DFT results

With r²SCAN-D4//rev-vdW-DF2, we obtain for solid CB4F6O (SMILES [O+]#C[B-](B(F)F)(B(F)F)B(F)F) (molecular crystal, SG P21/c, 8 f.u./primitive cell) (remark: the same calculation in rev-vdW-DF2 missed its lab check on differences between like compounds; melting and decomposition are ignored) a log10 of the vapor pressure in Pa (-75 °C) of -3.4, a log10 of the vapor pressure in Pa (-25 °C) of 0.6, a log10 of the vapor pressure in Pa (25 °C) of 3.2 and a sublimation temperature at a vapor pressure of 1 Torr of 275 K.
Calculations on solid W(C3H6N2)(CO)5 (C3H6N2 has SMILES [C-]1=[NH+]CCN1) (molecular crystal, space group P-1, 2 formula units per primitive cell) with r²SCAN-D4//rev-vdW-DF2 (remark: the same calculation in rev-vdW-DF2 missed its lab check on differences between like compounds; melting and decomposition are ignored; this method overstates metal-organics' vapor pressures, on average over tenfold; a very soft mode may overstate the entropy and pressure) yield a log10 of the vapor pressure in Pa (75 °C) of 0.3.
Calculations on solid Ag2(thd)2(PEt3)2 (molecular crystal, SG P-1, 2 f.u./primitive cell) with r²SCAN-D4//rev-vdW-DF2 (remark: the same calculation in rev-vdW-DF2 missed its lab check on differences between like compounds; melting and decomposition are ignored; this method overstates metal-organics' vapor pressures, on average over tenfold; a very soft mode may overstate the entropy and pressure) yield a log10 of the vapor pressure in Pa (25 °C) of -4.7, a log10 of the vapor pressure in Pa (125 °C) of 1.2, a log10 of the vapor pressure in Pa (175 °C) of 3.2, a log10 of the vapor pressure in Pa (225 °C) of 4.7 and a sublimation temperature at a vapor pressure of 1 Torr of 420 K.
With PBE0-D4//rev-vdW-DF2, we obtain for solid Cr(C9H12O3)(CO)3 (C9H12O3 has SMILES COc1cc(OC)cc(OC)c1) (molecular crystal, space group R3c, 2 formula units per primitive cell) (remark: the same calculation in rev-vdW-DF2 missed its lab check on differences between like compounds; melting and decomposition are ignored; this method overstates metal-organics' vapor pressures, on average over tenfold) a log10 of the vapor pressure in Pa (25 °C) of -3.1, a log10 of the vapor pressure in Pa (125 °C) of 1.9, a log10 of the vapor pressure in Pa (175 °C) of 3.5, a log10 of the vapor pressure in Pa (225 °C) of 4.9 and a sublimation temperature at a vapor pressure of 1 Torr of 404 K.
Calculations on solid Cr(C8H11N)(CO)3 (C8H11N has SMILES CN(C)c1ccccc1) (molecular crystal, SG P-1, 4 f.u./primitive cell) with rev-vdW-DF2 (remark: this method missed its lab check on differences between like compounds; melting and decomposition are ignored; this method overstates metal-organics' vapor pressures, on average over tenfold; this functional's sublimation energies depend on the pseudopotentials) yield a log10 of the vapor pressure in Pa (25 °C) of -4.1, a log10 of the vapor pressure in Pa (100 °C) of 0.0, a log10 of the vapor pressure in Pa (150 °C) of 1.9, a log10 of the vapor pressure in Pa (200 °C) of 3.4 and a sublimation temperature at a vapor pressure of 1 Torr of 430 K.
Calculations on Cu(acac)2(s) (molecular crystal, SG P21/c, 2 f.u./primitive cell) with rev-vdW-DF2 (remark: this method missed its lab check on differences between like compounds; melting and decomposition are ignored; this method overstates metal-organics' vapor pressures, on average over tenfold; this functional's sublimation energies depend on the pseudopotentials) yield a log10 of the vapor pressure in Pa (100 °C) of -0.2.
With rev-vdW-DF2, we obtain for solid OsOF5 (molecular crystal, space group Pna21, 4 formula units per primitive cell) (remark: this method missed its lab check on differences between like compounds; melting and decomposition are ignored; this functional's sublimation energies depend on the pseudopotentials) a log10 of the vapor pressure in Pa (-125 °C) of -1.2, a log10 of the vapor pressure in Pa (-75 °C) of 2.7, a log10 of the vapor pressure in Pa (-25 °C) of 5.0, a log10 of the vapor pressure in Pa (25 °C) of 6.5 and a sublimation temperature at a vapor pressure of 1 Torr of 189 K.
Calculations on solid Mo(C4H6F3O)4O (C4H6F3O has SMILES CC(C)([O-])C(F)(F)F) (molecular crystal, space group P-1, hypothetical packing copied from the W analogue) with r²SCAN+rVV10//rev-vdW-DF2 (remark: the same calculation in rev-vdW-DF2 missed its lab check on differences between like compounds; melting and decomposition are ignored; a very soft mode may overstate the entropy and pressure) yield a log10 of the vapor pressure in Pa (125 °C) of -0.5.
With r²SCAN-D4//rev-vdW-DF2, we obtain for solid Gd(thd)3(bipy) (molecular crystal, space group P-1, 2 formula units per primitive cell, hypothetical packing copied from the Dy analogue) (remark: the same calculation in rev-vdW-DF2 missed its lab check on differences between like compounds; melting and decomposition are ignored; this method overstates metal-organics' vapor pressures, on average over tenfold) a log10 of the vapor pressure in Pa (25 °C) of -8.4, a log10 of the vapor pressure in Pa (200 °C) of 3.2, a log10 of the vapor pressure in Pa (250 °C) of 5.0, a log10 of the vapor pressure in Pa (300 °C) of 6.6 and a sublimation temperature at a vapor pressure of 1 Torr of 449 K.
Calculations on solid Fe(C5H4SiMe3)2 (C5H4SiMe3 has SMILES C[Si](C)(C)c1cc[cH-]c1) (molecular crystal, SG P21/c, 2 f.u./primitive cell) with PBE0-D4//rev-vdW-DF2 (remark: the same calculation in rev-vdW-DF2 missed its lab check on differences between like compounds; melting and decomposition are ignored; this method overstates metal-organics' vapor pressures, on average over tenfold) yield a log10 of the vapor pressure in Pa (25 °C) of 1.0, a log10 of the vapor pressure in Pa (50 °C) of 2.3, a log10 of the vapor pressure in Pa (100 °C) of 4.4, a log10 of the vapor pressure in Pa (150 °C) of 6.0 and a sublimation temperature at a vapor pressure of 1 Torr of 319 K.
With rev-vdW-DF2, we obtain for solid Ga(iPr-guan)3 (molecular crystal, sp. gr. P-1, Z(primitive) = 2, assumed isotypic with the In analogue) (remark: this method missed its lab check on differences between like compounds; melting and decomposition are ignored; this method overstates metal-organics' vapor pressures, on average over tenfold; this functional's sublimation energies depend on the pseudopotentials) a log10 of the vapor pressure in Pa (25 °C) of -8.2, a log10 of the vapor pressure in Pa (175 °C) of 0.3, a log10 of the vapor pressure in Pa (225 °C) of 2.0, a log10 of the vapor pressure in Pa (275 °C) of 3.4 and a sublimation temperature at a vapor pressure of 1 Torr of 502 K.
With PBE0-D4//rev-vdW-DF2, we obtain for solid Ga2(C6H12NO)2(Me)4 (C6H12NO has SMILES CC([O-])=NC(C)(C)C) (molecular crystal, space group P-1, hypothetical packing copied from the Al analogue) (remark: the same calculation in rev-vdW-DF2 missed its lab check on differences between like compounds; melting and decomposition are ignored; this method overstates metal-organics' vapor pressures, on average over tenfold; a free molecule has an imaginary mode) a log10 of the vapor pressure in Pa (-25 °C) of 0.2.